With DFT-r2SCAN, we obtain for antiperovskite InLa3O(100) an adsorption energy of whole N2 in r2SCAN of -2.67 eV.
Calculations on a (100) slab of cubic ytterbium indium oxide (Yb3InO) in Pm-3m with DFT-r2SCAN yield an adsorption energy of whole N2 in r2SCAN of -1.40 eV.
Calculations on orthorhombic La-Sn compound LaSn(410) in Pnma with DFT-r2SCAN yield an adsorption energy of whole N2 in r2SCAN of -1.38 eV.
Calculations on orthorhombic Sr-Co-Ga compound SrCo2Ga5(010) in Immm with DFT-r2SCAN yield an adsorption energy of whole N2 in r2SCAN of -0.67 eV.